Computed values

crystal & symmetry & case & method & frequency at 50% cumulative lattice thermal conductivity [1/cm] & frequency at 90% cumulative lattice thermal conductivity [1/cm] \\
\hline
TiRhSn & Cm & at 600 K & r²SCAN & 59 & 129 \\